| Formula | Symmetry | System | Method | Remark | Static dielectric constant ε0 |
|---|---|---|---|---|---|
| Al1 F6 La1 | Fm-3m | - | r²SCAN+D3(BJ) | - | 5.7 |
| Zn2ScGa3O8 | R-3m | - | GGA-PBEsol | - | 12.8 |
| ordered SrS0.2Se0.8 | I4/mmm | at 1 GPa | GGA-PBEsol | - | 11.3 |
| Ba2 H6 Zn1 | P-3m1 | - | r²SCAN | - | 15.5 |
| In2 N3 Sc1 | P3m1 | - | GGA-PBEsol | doubtful | 13.7 |
| Ga2 S1 Se2 | Cc | - | r²SCAN | - | 10.1 |
| ordered LiMg0.5Cd0.5Sb | P-4m2 | - | GGA-PBEsol | doubtful | 17.4 |
| Ga1 S1 Se1 | Pmna | - | r²SCAN | - | 11.3 |
| Ba2 Pb1 S1 Sr1 Te3 | Pm | - | GGA-PBEsol | - | 16.8 |
| Ba2 Ca1 Cl6 | P-62m | on the lattice of Ba2SrCl6 | r²SCAN+D3(BJ) | - | 12.4 |
| Li2CdSnBr6 | R3 | - | GGA-PBEsol | - | 15.3 |
| Bi2 In2 O1 S5 | P1 | -2.25% biaxial strain in the (010) plane, other dimensions held | r²SCAN | - | 35.9 |
| Mg2 O6 Sn1 Ti1 | R3 | - | r²SCAN | - | 14.2 |
| ordered Al0.25Sc0.25In0.5N | C2/m | - | GGA-PBEsol | - | 41.4 |
| ordered Al0.5Ga0.5N | R3m | +1.6% biaxial strain in the (0001) plane | r²SCAN | - | 9.2 |
| Be1 S4 Zn3 | P-43m | +0.8% uniaxial strain along [001] | LDA | - | 8.5 |